Calculated properties

Compound; Space group; System; Method; Remark; ΔE_rxn per atom removed (overall reaction) [eV]
SnF4(001) facet; -; reaction Sn* + 4 F* + Hdmae(g) → Sn vacancy + SnF3(dmae)(g) + HF(g) (dmae = 2-dimethylaminoethoxide) at a top Sn atom (originally bonded to 6 F), 1.65 nm² slab cell; rev-vdW-DF2//r2SCAN+rVV10; r2SCAN+rVV10 missed its lab check on which materials etch; 2.50
AlF3 bulk phase; R-3c; etch reaction AlF3(s) + 3 H2O(g) → Al(OH)3(g) + 3 HF(g); RPBE//r2SCAN+rVV10; only r2SCAN+rVV10 has a lab check's verdict; 3.28